We ran r2SCAN molecular dynamics on the Mo recoil in molybdenum(IV) sulfide (2H polytype, 6-fold S-coordinated, 150-atom supercell at 0 K, r2SCAN+rVV10 lattice constants, recoil along [-1 0.5 0.5 0.29], 24° from the nearest bond direction, impact parameter 1.0 Å to the S atom 2.2 Å ahead, single trajectory at a 20.6 eV recoil) and found that its final number of molybdenum vacancies (V_Mo) is 1, its final number of sulfur vacancies (V_S) is 0.00, its number of displaced atoms remaining (interstitial, off-site or antisite) is 1, its number of atoms that replaced another atom of the same element is 0.00 and its final PKA displacement is 3.1 angstrom.